When W2ReSi2 (tungsten rhenium silicide) in P4/mbm, no. 127 is calculated with r2SCAN meta-GGA, the mass density is 14.44 g cm⁻³, the energy above the lowest-energy combination of other phases is 297 meV/atom, the E_coh is 6.52 eV/atom and the density of states at the Fermi energy is 0.53 per eV per atom.